Computed values

Task: estimate the PBEsol result for the (100) surface of tetragonal CoPtNi (P4/nmm) (3.9 Å thin film).
Answer: net magnetization 0.99 μ_B/atom

Task: estimate the r²SCAN result for the (010) surface of monoclinic LiCoF4 (P21/c) (7.2 Å thin film) (remark: not the ground state; doubtful).
Answer: net magnetization 0.56 μ_B/atom